With PBEsol, we obtain for Cr8WTaHf2 (P-4m2) an incompressibility of 242 GPa.
With r2SCAN, we obtain for MnFe6Ni (Pmm2) a cell volume per atom of 11.9 A^3/atom.
With HSEsol, we obtain for SnFeAg2S4 (Fmm2) (+1% biaxial strain in the (001) plane) a net magnetization of 0.00 μ_B/atom.
Calculations on Ta5PbC3Ge3 (P3m1) with PET-MAD-S 1.6 (machine-learned potential) (remark: without LO-TO splitting) yield a highest Γ-point phonon frequency of 662 1/cm.